DFT results

According to LDA (VWN), Si3C in R3m (-2% uniaxial strain along [0001]) has a density of states within about 0.2 eV of the Fermi level of 0.209 states/eV per atom and a mean Fermi velocity of 7.509 10⁵ m/s.
According to PBE+D3(BJ), VCl3 in R-3 has a density of states within about 0.2 eV of the Fermi level of 0.946 states/eV per atom, a spin polarisation near the Fermi level of 100 % and a largest spin moment on one atom of 1.851 μB.
According to LDA, Sn2Si3C4Ge in Cm (+3% biaxial strain in the (001) plane) has a density of states within about 0.2 eV of the Fermi level of 0.088 states/eV per atom.
According to LDA, orthorhombic MgY<sub>2</sub>NiCu in Cmmm, #65 has a density of states within about 0.2 eV of the Fermi level of 0.713 states/eV per atom.
According to AM05, CaCu5-type SrCu<sub>5</sub> (+4.5% biaxial strain in the (0001) plane) has a density of states within about 0.2 eV of the Fermi level of 0.432 states/eV per atom, an energy relative to the unstrained cell of 23.05 meV/atom and a mean in-plane stress, positive in tension of 5.399 GPa.
According to WC, tetragonal Ta<sub>2</sub>HfC<sub>3</sub> in I4/mmm, #139 (on the lattice of Ta2NbC3) has a density of states within about 0.2 eV of the Fermi level of 0.279 states/eV per atom.
According to GFN1-xTB (tight binding), monoclinic ordered Ge<sub>0.875</sub>Sn<sub>0.125</sub> in Cm, #8 has a density of states within about 0.2 eV of the Fermi level of 0.024 states/eV per atom.
At the LDA level, rhombohedral SbBN<sub>2</sub> in R3m, #160 shows a density of states within about 0.2 eV of the Fermi level of 0.241 states/eV per atom and a mean Fermi velocity of 4.800 10⁵ m/s.
At the PBE level, hexagonal NbMo<sub>2</sub>CN<sub>2</sub> in P-6m2, #187 (+1% biaxial strain in the (11-20) plane) shows a density of states within about 0.2 eV of the Fermi level of 0.303 states/eV per atom.
According to WC, MgAgAs-type HoAuSn has a density of states within about 0.2 eV of the Fermi level of 6.081 states/eV per atom, a mean Fermi velocity of 0.337 10⁵ m/s, a spin polarisation near the Fermi level of -95.70 % and a largest spin moment on one atom of 3.646 μB.
At the PBE level, orthorhombic TiPdGe<sub>2</sub> in Pmn2<sub>1</sub>, #31 shows a density of states within about 0.2 eV of the Fermi level of 0.350 states/eV per atom.
At the LAK level, trigonal Cd<sub>3</sub>O<sub>2</sub>Se in P-3m1, #164 shows a density of states within about 0.2 eV of the Fermi level of 0.112 states/eV per atom.
According to LDA, CoNiSn2 in Pmm2 (-1.2% uniaxial strain along [100]) has a density of states within about 0.2 eV of the Fermi level of 0.612 states/eV per atom, a mean Fermi velocity of 2.993 10⁵ m/s, a spin polarisation near the Fermi level of -41.27 % and a largest spin moment on one atom of 0.356 μB.
At the PBEsol+SOC level, hcp hafnium in P6<sub>3</sub>/mmc, #194 shows a density of states within about 0.2 eV of the Fermi level of 0.826 states/eV per atom and a mean Fermi velocity of 3.569 10⁵ m/s.
According to AM05, orthorhombic CdAgCu in Imma, #74 has a density of states within about 0.2 eV of the Fermi level of 0.338 states/eV per atom.
According to PBEsol, monoclinic Pt<sub>5</sub>NiGe<sub>2</sub>Si in Pm, #6 has a density of states within about 0.2 eV of the Fermi level of 0.255 states/eV per atom.